Simulation summary

[PBE+D3(BJ)] In3PSb2 in I-4m2, biaxially strained by +1% in the (001) plane: wavenumber of the lowest-lying optical phonon at the Brillouin zone centre (negative if imaginary) = 34.32 cm-1